We ran DFT-r2SCAN on La₂RuAgC (space group P4/mmm, #123) and found that its absorption cross section per unit volume of a small sphere in water from 400 to 700 nm is 23 μm²/μm³ and its absorption cross section per unit volume of a small sphere in water from 700 to 1350 nm is 5.7 μm²/μm³.